Calculated properties

- α-cristobalite SiO2(101) with 4.9 single silanols per nm², etch step (*O)3Si(SH) + HF(g) + H2O(g) → (*O)3SiF + H2O(g) + H2S(g) (HF replacing SH, with H2O as the proton's relay), 1.63 nm² cell: transition-state theory on rev-vdW-DF2//r2SCAN+rVV10 (remark: r2SCAN+rVV10 missed its lab check on barriers) log₁₀[k(25 °C)/s⁻¹] for reaction from the adsorbed complex -8.3, log₁₀[k(250 °C)/s⁻¹] for reaction from the adsorbed complex 0.3, log₁₀[k(600 °C)/s⁻¹] for reaction from the adsorbed complex 4.8
- hydrogen-passivated Si₀.₅Ge₀.₅(100)-2×1 surface with a single H bonded to every dimer atom, etch step (*Si)GeH3 + *Ge-H → *Si + *Ge + GeH4(g) (GeH4 leaving, with a neighbour's H; once the site has reacted with 2 H2), reacting Ge initially has nearest neighbors H at 1.53, 1.53 and 1.54 Å and Si at 2.40 Å and loses its bond to the one at 2.40 Å, 1.22 nm² cell: transition-state theory on rev-vdW-DF2//r2SCAN+rVV10 (remark: r2SCAN+rVV10 missed its lab check on barriers; one random arrangement of the alloy) log10 of the first-order rate constant (s⁻¹) for crossing the reaction barrier at 25 °C -11.5, log10 of the first-order rate constant (s⁻¹) for crossing the reaction barrier at 250 °C -0.6, log10 of the first-order rate constant (s⁻¹) for crossing the reaction barrier at 600 °C 5.2
- hydroxylated monoclinic HfO₂(-111) surface bearing 2.3 terminal OH and 2.3 bridging OH per nm², reaction O-H* + SiH(NMe2)3 → O-SiH(NMe2)2* + HNMe2 (first ligand exchange), simulation box cross-sectional area: 1.31 nm2: transition-state theory on HSE06-D3(BJ)//r2SCAN+rVV10 (remark: r2SCAN+rVV10 missed its lab check on barriers; a higher saddle may lie on the way) log10(k_f/s⁻¹) at 100 °C starting from the adsorbed pre-reaction complex 6.2, log10(k_f/s⁻¹) at 200 °C starting from the adsorbed pre-reaction complex 7.5, log10(k_f/s⁻¹) at 300 °C starting from the adsorbed pre-reaction complex 8.3, log10(k_f/s⁻¹) at 400 °C starting from the adsorbed pre-reaction complex 8.9
- Ge(100)-(2×1), with one H on each dimer atom, etch step (*Ge)2(*GeH)GeH + HF(g) → (*Ge)2GeHF + *GeH2 (HF breaking the Ge-Ge dimer bond), 1.28 nm² cell: transition-state theory on r2SCAN+rVV10 (remark: this method missed its lab check on barriers) log₁₀[k(25 °C)/s⁻¹] for reaction from the adsorbed complex -11.3, log₁₀[k(250 °C)/s⁻¹] for reaction from the adsorbed complex -1.2
- pristine anatase TiO₂(101), reaction SiCl3* → SiCl2* + Cl* (further dissociation; following Si2Cl6 → SiCl3* + SiCl3*; the grafted Si is bonded to one O of the surface; SiCl3 = trichlorosilyl), slab model with a 1.16 nm² lateral cell: transition-state theory on r2SCAN+rVV10 (remark: not checked against measurements; other bonds change too) log k (base 10, s⁻¹) relative to the beginning of the reaction pathway, T = 100 °C -9.4, log k (base 10, s⁻¹) relative to the beginning of the reaction pathway, T = 200 °C -4.9, log k (base 10, s⁻¹) relative to the beginning of the reaction pathway, T = 300 °C -1.9, log k (base 10, s⁻¹) relative to the beginning of the reaction pathway, T = 400 °C 0.2
- Si₂N₂O (amorphous, surface groups per nm²: 1.7 NH₂, 3.4 OH, 3.4 NH), etch step (*NH)(*O)SiF2 + HF(g) + NH3(g) → (*NH)SiF3 + *OH + NH3(g) (HF breaking the Si-O back bond, with NH3 as the proton's relay; once the site has reacted with 1 HF), Si site (starting bonds F 1.58, F 1.60, O 1.62, N 1.68 Å) whose 1.62 Å bond is broken, cell area 1.18 nm²: transition-state theory on RPBE//r2SCAN+rVV10 (remark: r2SCAN+rVV10 missed its lab check on barriers; a higher saddle may lie on the way; a proton is already shared or passed in the adsorbed state; its edge-sharing tetrahedra may be unusually reactive; one patch of a glass that a learned potential made; one site of one small amorphous model; the surface is metastable, as it has a lower form) log₁₀[k(25 °C)/s⁻¹] for reaction from the adsorbed complex -25.6, log₁₀[k(250 °C)/s⁻¹] for reaction from the adsorbed complex -9.8, log₁₀[k(600 °C)/s⁻¹] for reaction from the adsorbed complex -1.4
- adsorbate-free Cu(100), reaction MoCl5 → MoCl4* + Cl* (dissociative adsorption), slab model with a 1.01 nm² lateral cell: transition-state theory on r2SCAN+rVV10 (remark: this method missed its lab check on barriers; the saddle may be that of another motion) lg(k/s⁻¹), adsorbed state → TS, at 100 °C 9.6, lg(k/s⁻¹), adsorbed state → TS, at 200 °C 10.3, lg(k/s⁻¹), adsorbed state → TS, at 300 °C 10.8, lg(k/s⁻¹), adsorbed state → TS, at 400 °C 11.1
- β-Si₃N₄(0001) slab with 6.0 NH₂ and 6.0 NH surface sites per nm², reaction N-H* + Ti(OEt)4 → N-Ti(OEt)3* + EtOH (first ligand exchange), simulation box cross-sectional area: 1.50 nm2: transition-state theory on r2SCAN+rVV10 (remark: this method missed its lab check on barriers; the products lie above the transition state) log10(k_f/s⁻¹) at 100 °C starting from the adsorbed pre-reaction complex 5.4, log10(k_f/s⁻¹) at 200 °C starting from the adsorbed pre-reaction complex 7.0, log10(k_f/s⁻¹) at 300 °C starting from the adsorbed pre-reaction complex 8.0, log10(k_f/s⁻¹) at 400 °C starting from the adsorbed pre-reaction complex 8.8
- ZnF2(110) with one added ZnF2 unit, ligand transfer F* + SiCl2(CH3)2 → Cl* + SiFCl(CH3)2, which hands Cl to the added Zn atom (originally bonded to 5 F), 1.65 nm² cell: transition-state theory on r2SCAN+rVV10 (remark: this method missed its lab check on barriers; the products lie above the transition state) log10 of the rate coefficient in s⁻¹ for crossing the activation barrier from the adsorbed state, 150 °C 9.6, log10 of the rate coefficient in s⁻¹ for crossing the activation barrier from the adsorbed state, 250 °C 10.0, log10 of the rate coefficient in s⁻¹ for crossing the activation barrier from the adsorbed state, 350 °C 10.2
- Ta(110) bearing 0.8 terrace Cl per nm², etch step *TaOCl + *Cl → TaOCl2(g) (the Ta is an adatom, and takes Cl from the terrace), periodic surface cell, 1.23 nm² in area: transition-state theory on rev-vdW-DF2//r2SCAN+rVV10 (remark: not checked against measurements; a higher saddle may lie on the way; the products lie above the transition state) base-10 logarithm of the rate constant over the barrier, in s⁻¹, at 25 °C -0.6, base-10 logarithm of the rate constant over the barrier, in s⁻¹, at 250 °C 5.1, base-10 logarithm of the rate constant over the barrier, in s⁻¹, at 600 °C 8.1
- clean GaN (10-10), reaction AlCl3(g) → AlCl2* + Cl* (dissociative adsorption; AlCl2 goes to the N atom and Cl to the Ga atom) at two top atoms that face each other across a trough (bare Ga and bare N), slab model with a 1.32 nm² lateral cell: transition-state theory on r2SCAN+rVV10 (remark: this method missed its lab check on barriers) lg(k/s⁻¹), adsorbed state → TS, at 700 °C 10.9, lg(k/s⁻¹), adsorbed state → TS, at 900 °C 11.1, lg(k/s⁻¹), adsorbed state → TS, at 1100 °C 11.3
- Si(111), with one OH on each top Si atom, etch step (*Si)3Si(OH) + HCl(g) → (*Si)3SiCl + H2O(g) (HCl replacing OH), 1.15 nm² cell: transition-state theory on rev-vdW-DF2//r2SCAN+rVV10 (remark: r2SCAN+rVV10 missed its lab check on barriers; a higher saddle may lie on the way; the saddle covers only a later part of the step) log₁₀[k(25 °C)/s⁻¹] for reaction from the adsorbed complex 2.3, log₁₀[k(250 °C)/s⁻¹] for reaction from the adsorbed complex 6.8, log₁₀[k(600 °C)/s⁻¹] for reaction from the adsorbed complex 9.2